Crystal  Space group  Functional  Result
FeP5O15  P21/m  r2SCAN+U+rVV10  stiffness matrix element C46 -0.3 GPa
Sc2MgPd5  Pbam, No. 55  DFT (r2SCAN)  resistivity × MFP, worst axis 61.0 ×10⁻¹⁶ Ω m²
Rh2Ge  Fm-3m, No. 225  DFT (r2SCAN)  4d-projected electron count per Rh site in the occupied bands 8.4; barycentre of the filled part of the Rh 4d band referenced to the Fermi energy -2.23 eV; 4s-projected electron count per Ge site in the occupied bands 1.3; barycentre of the filled part of the Ge 4s band referenced to the Fermi energy -9.54 eV; 4p-projected electron count per Ge site in the occupied bands 2.6; barycentre of the filled part of the Ge 4p band referenced to the Fermi energy -4.02 eV
Sc5Co6Al  Cmmm, No. 65  DFT (r2SCAN)  resistivity × MFP, worst axis 37.7 ×10⁻¹⁶ Ω m²
Ca2Rh3CuGe4  P-4m2, No. 115  DFT (r2SCAN)  Cu NQCC (absolute value) 16.6 MHz; frequency of the uppermost Cu NQR line 8.30 MHz
Ba2Ag3Al5  Ibam, No. 72  DFT (r2SCAN)  Re(ε) at 633 nm -7.3; absorptive part ε2 of the complex permittivity for 633 nm light 14
GaBi  P21/m  r2SCAN+rVV10  interband imaginary permittivity ε″ at 0.5 eV 92; interband imaginary permittivity ε″ at 0.75 eV 44; interband imaginary permittivity ε″ at 1 eV 26; interband imaginary permittivity ε″ at 1.25 eV 52; interband imaginary permittivity ε″ at 1.5 eV 43; interband imaginary permittivity ε″ at 2 eV 25
HgBeTe2  I-42d, No. 122  r2SCAN+rVV10  B0 52 GPa
Ca2Pt7Al12  P-6, No. 174  DFT (r2SCAN)  calculated electronic band gap Eg with SOC included 0.00 eV
Ta2NbRh  Ama2  DFT (r2SCAN)  dNN(Ta–Nb) 2.56 Å; first-neighbor distance r(Ta–Ta) 2.58 Å; dNN(Ta–Rh) 2.86 Å
DyBe13  Fm-3c, No. 226  DFT (r2SCAN)  average Bader charge of Dy 1.49 e; average Bader charge of Be -0.11 e
Y4CS3  Cmmm, No. 65  DFT (r2SCAN)  Drude plasma energy ħΩ_p 3.62 eV; rms band velocity at the Fermi level 6.16 ×10⁵ m/s; resistivity–mean free path product (ρλ) 24.4 ×10⁻¹⁶ Ω m²; plasma frequency along the direction where it is lowest 3.56 eV; ωp,max 3.68 eV; resistivity–mean free path product along the best axis 23.0 ×10⁻¹⁶ Ω m²
Cu2TiSn  Pmmn, No. 59  DFT (r2SCAN)  5p-projected electron count per Sn site in the occupied bands 3.4; barycentre of the filled part of the Sn 5p band referenced to the Fermi energy -3.56 eV
CsDy2CuS4  Cmcm, No. 63  DFT (r2SCAN)  electron effective mass mn* (density of states) 0.82 m0; effective density of states for electrons at T = 300 K 1.9e+19 cm^-3; gap to the next-higher conduction band 0.03 eV; hole effective mass 2.1 m0; DOS effective mass m*_DOS (holes) 3.8 m0; effective density of states in the valence band at 300 K 1.8e+20 cm^-3
Nd3CuSnS7  P63, No. 173  r2SCAN shifted to the HSE06 gap  n∞ 2.58; clamped-ion dielectric permittivity ε(∞) 6.65; refractive index at 589 nm 2.75; birefringence Δn at long wavelengths 0.062; birefringence at a wavelength of 589 nm 0.086; E_onset (direct absorption, α = 1/μm) 2.93 eV
AgAuZn14  Amm2, No. 38  DFT (r2SCAN)  4d-projected electron count per Ag site in the occupied bands 9.9; barycentre of the filled part of the Ag 4d band referenced to the Fermi energy -5.73 eV; 5d-projected electron count per Au site in the occupied bands 9.8; barycentre of the filled part of the Au 5d band referenced to the Fermi energy -5.52 eV; 3d-projected electron count per Zn site in the occupied bands 10; barycentre of the filled part of the Zn 3d band referenced to the Fermi energy -8.10 eV
CaY3Mn4O12  Pm, No. 6  r2SCAN+U  D(EF) 0.072 per eV per atom
Mg2Ag3Al  Cmmm, No. 65  DFT (r2SCAN)  resistivity × MFP, worst axis 13.9 ×10⁻¹⁶ Ω m²
SiPN3  Cc, No. 9  DFT (r2SCAN)  stiffness matrix element C11 256 GPa; stiffness matrix element C12 76.4 GPa; stiffness matrix element C13 29.5 GPa; stiffness matrix element C22 409 GPa; stiffness matrix element C23 53.9 GPa; stiffness matrix element C33 373 GPa
BaCuAs  P-6m2  hybrid DFT (HSE06)  calculated bandgap 0.6 eV
TlRu(SO4)2  R-3, No. 148  DFT (r2SCAN)  mean Bader basin volume V_Bader of Tl 30.4 Å³; mean Bader basin volume V_Bader of Ru 11.9 Å³; mean Bader basin volume V_Bader of S 3.6 Å³; mean Bader basin volume V_Bader of O 14.4 Å³
IrPSe  Pbca, No. 61  DFT (r2SCAN)  average electron effective mass 0.58 m0
CsIn2PuI6  P1, No. 1  r2SCAN+U  calculated direct gap Eg^dir 0.94 eV; calculated electronic band gap Eg with SOC included 1.06 eV
Rb2TlPbF6  C2, No. 5  r2SCAN shifted to the HSE06 gap  589 nm refractive index for polarization 19° off the c-axis 0.91; refractive index nb at 589 nm 1.40; refractive index for 589 nm light polarised at an angle of 16° to the a-axis 1.49